Calculated properties

Q: What does DFT (r2SCAN) give for ZnCdSn2Sb4 in I-4?
A: The energy of mixing ΔE_mix (reference states: ZnSnSb2 and CdSnSb2, both in space group I-42d) is 4.542 meV/atom.